DFT results

crystal & space group & method & density of states N(E) averaged over approximately E$_F$ ± 0.4 eV [states/eV per atom] \\
\hline
Cd3Zn2O5 & R-3m & vdW-DF-cx & 0.024 \\